crystal  system  theory  remark  quadrupole coupling C_Q of ¹⁷O [MHz]  field-gradient asymmetry η
a-InGaZnO<sub>4</sub> (cooling rate 3 K/ps)  O atom (bonded to 2 Ga and 2 Zn; 3.44 Å from the defect) at an O vacancy holding one H (charge -1; as H on metal; the missing O was bonded to 2 In and 1 Ga; nearest metals Ga at 1.5 Å, In at 1.8 Å, In at 2.3 Å, Zn at 3.1 Å and Zn at 3.2 Å)  r2SCAN  such values missed their lab check; a learned potential made the glass; it may ionize in a larger cell; metals trap two of the electrons, and in HSE06 such forms are almost never as stable as charge +1  3.39  0.46